r²SCAN gives Ga₄Au₈La (I4/mmm, #139) a La 5d contribution to N(EF) in states per eV per La atom of 0.71, a La 4f contribution to N(EF) in states per eV per La atom of 0.073, an Au 5d contribution to N(EF) in states per eV per Au atom of 0.10, a Ga 4s contribution to N(EF) in states per eV per Ga atom of 0.11 and a Ga 4p contribution to N(EF) in states per eV per Ga atom of 0.30. r²SCAN predicts that GaPt₇Ge₂ (I4/mmm, #139) has a Pt 5d contribution to N(EF) in states per eV per Pt atom of 0.37, a Ga 4s contribution to N(EF) in states per eV per Ga atom of 0.053, a Ga 4p contribution to N(EF) in states per eV per Ga atom of 0.19, a Ge 4s contribution to N(EF) in states per eV per Ge atom of 0.066 and a Ge 4p contribution to N(EF) in states per eV per Ge atom of 0.26. r²SCAN gives NbZrHf₂ (P4/mmm, #123) a Hf 5d contribution to N(EF) in states per eV per Hf atom of 1.16, a Zr 4d contribution to N(EF) in states per eV per Zr atom of 1.44 and a Nb 4d contribution to N(EF) in states per eV per Nb atom of 1.18. r²SCAN gives Sn₇Ir₅ (I4mm, #107) an Ir 5d contribution to N(EF) in states per eV per Ir atom of 0.37, a Sn 5s contribution to N(EF) in states per eV per Sn atom of 0.073 and a Sn 5p contribution to N(EF) in states per eV per Sn atom of 0.21.